the gas-phase reaction ZnMe(NEt2) → ZnMe(NHEt) + C2H4 by ωB97M(2)//PBE0-D3(BJ) (remark: not checked against measurements) → ΔH_rxn at 298 K 85.2 kJ mol⁻¹
CH3C(C)NH2(ads) → CH2C(C)NH2(ads) + H(ads) on the Co(0001) surface by r2SCAN+rVV10//rev-vdW-DF2 (remark: the same calculation in rev-vdW-DF2 missed its lab check; the program warned about an electronic state) → ETS − EIS, with the adsorbed reactant as initial state 0.98 eV
GaAs (F-43m), Mg on Ga's site at the As core of the 90° Shockley partial, Burgers vector 1/6⟨112⟩, line along ⟨110⟩, glide plane (111), core structure: glide set, with the double-period reconstruction, one defect per 16.0 Å of line by r2SCAN meta-GGA (remark: this method missed its lab check in Si; includes the potential of a charged line, which depends on the cell) → binding energy to the dislocation in charge state -1 (positive = attractive) 0.74 eV
bare amorphous InGaZnO4, intact adsorbed RuO4, coverage 0.86 per nm² by r2SCAN on r2SCAN+rVV10 geometries (remark: one small patch, and a learned potential made the glass) → adsorption-induced vacuum level shift ΔE_vac (relative to the surface without adsorbate) -0.15 eV
amorphous In-Zn oxide (In:Zn = 1:2), In atom (with a share of the trapped electrons; neighbours O at 2.13, 2.14, 2.25 and 2.31 Å; nearest metal In at 3.00 Å; 4.82 Å from the defect) at an O vacancy holding one H (charge -1; as H on metal; the missing O was bonded to 2 In and 2 Zn; nearest metals Zn at 1.9 Å, Zn at 2.0 Å, In at 2.2 Å, In at 2.4 Å and Zn at 3.3 Å) by r2SCAN ΔSCF (remark: not checked against measurements; a learned potential made the glass; it may ionize in a larger cell; metals trap two of the electrons, and in HSE06 such forms are almost never as stable as charge +1; without the cell's charged background, about 0.2 eV higher per unit of positive charge) → ΔEB(In 3d) with respect to the pristine-film In average -0.66 eV
otherwise H-terminated Si(110), reaction GeH3SiH3(g) → GeH3* + SiH3* (dissociative adsorption) at two bonded surface atoms (bare Si and bare Si), 1.25 nm² cell by transition-state theory on HSE06-D3(BJ)//r2SCAN+rVV10 with a ωB97M-V cluster correction (remark: r2SCAN+rVV10 missed its lab check on barriers; a lower path may exist) → log10(k/s⁻¹) from the adsorbed state at 800 °C 8.1, log10(k/s⁻¹) from the adsorbed state at 1000 °C 8.7
the aqueous cleavage of the Si-Ge bond of SiH(SiH3)2-GeH3 (a cluster model of SiGe) by water, 3 further explicit waters, in pure water, direct path with no adduct by ωB97M-V/SMD//B3LYP-D4 (remark: this method missed its lab check; ωB97M-V's barriers for Ge and SiGe are far above those from measured etch rates) → largest free energy barrier at 25 °C measured from the reactants or any preceding minimum 133.6 kJ mol⁻¹, common logarithm of the transition-state theory (TST) rate per bond per second in pure water at 25 °C -10.6
pristine (001) facet of m-HfO2, surface Hf atom (bonded to 4 O, and to 2 F of the adsorbate; 0.8 Å below the adsorbate-free surface's top heavy atom) beside reacted WF6 (split into F5OW (with O from the slab, on Hf) and F (on Hf)), coverage 0.95 per nm² by r2SCAN ΔSCF on r2SCAN+rVV10 geometries (remark: its lab check passed, but had no case like this; the surface is metastable, as it has a lower form; other products may be lower; less sure for a transition metal in a compound) → Hf 4f7/2 core-level shift with respect to the substrate line 0.26 eV, initial-state part of BE(Hf 4f7/2) − BE(substrate Hf 4f7/2) -0.03 eV, final-state contribution to the Hf 4f7/2 core-level shift relative to the substrate peak 0.29 eV
Ga2O3 (C2/m), cleavage on the (001) plane, β-gallia-type structure, axes b < c < a, β = 104°, cut between atomic planes 0.71 Å apart, with O outermost on both sides by r2SCAN+rVV10 on r2SCAN geometries (remark: not checked against measurements) → unrelaxed cleavage energy (total for both faces) 5.27 J/m^2, peak cohesive stress in unrelaxed cleavage, approximated by the stress at r2SCAN's peak-stress opening 35.8 GPa
amorphous In2O3, O atom (neighbours In at 2.09 Å (which has 5 O), In at 2.12 Å (6 O), In at 2.17 Å (6 O), In at 2.30 Å (5 O); 2.61 Å from the defect) at interstitial H (charge -1; as H on metal; nearest metals In at 1.9 Å, In at 2.0 Å, In at 2.9 Å, In at 3.1 Å and In at 3.1 Å) by LAK ΔSCF on r2SCAN geometries (remark: not checked against measurements; a learned potential made the glass; usually not the lowest form at this charge; without the cell's charged background, about 0.2 eV higher per unit of positive charge) → ΔEB(O 1s) with respect to the pristine-film O average 0.08 eV
a-In–Ga–Zn–O with cation ratio In:Ga:Zn = 2:2:1, In atom (bonded to 6 O at 2.05 to 2.60 Å), defect-free, quenched sample 3 by HSE06 on r2SCAN geometries (remark: such values missed their lab check, which had only other elements; a learned potential made the glass) → QCC C_Q for In-115 -279 MHz
gas-phase dissociation Ru(C4H6) → Ru + 1,3-C4H6, ligand: butadiene by r2SCAN-D4//ωB97X-D3(BJ) (remark: not checked against measurements; an atom's spin-orbit lowering may be too small) → energy required to break the bond at T = 0 K 2.44 eV
Heusler Ni2HfGa, r2SCAN structure by r2SCAN with spin–orbit coupling → ρ₀λ figure of merit in the constant-mean-free-path approximation 10.7 ×10⁻¹⁶ Ω m²
Si at the coincidence interface of Ir(111) with Ta-terminated WC-type TaN(0001), substituting on the most compressed Ir site, one solute atom per 1.02 nm², matched at 16:13 surface cells, rotated by 13.9°, TaN strained by 2.7% and 2.7% by r2SCAN meta-GGA (remark: not checked against measurements; an idealized interface, with no sites tried inside the TaN) → E_seg vs. substitutional solute in bulk Ir (E_seg < 0: segregation favored) -0.08 eV
C interstitial located at the Sigma 5 (210)[001] symmetric tilt boundary in L12-ordered Al3Sc, one solute atom per 1.12 nm² by RPBE (remark: not checked against measurements) → energy of the solute at its most stable segregation site minus that at an interstitial site in bulk Al3Sc -0.34 eV
freestanding (011)-oriented Hf0.5Zr0.5O2 thin film 8 cation layers thick, cut from the ferroelectric orthorhombic Pca2_1 phase, polar axis c, Hf and Zr in alternate planes, at -3% biaxial strain, bare, faces named by its polarization as cut by r2SCAN+rVV10 (remark: not checked against measurements; the film left that phase as it relaxed, and what it became depends on the search) → cation layer 1–2 spacing (numbering from the +P face) 1.231 Å, cation layer 2–3 spacing (numbering from the +P face) 2.491 Å, cation layer 3–4 spacing (numbering from the +P face) 1.373 Å, cation layer 4–5 spacing (numbering from the +P face) 2.393 Å, cation layer 5–6 spacing (numbering from the +P face) 1.373 Å, cation layer 6–7 spacing (numbering from the +P face) 2.492 Å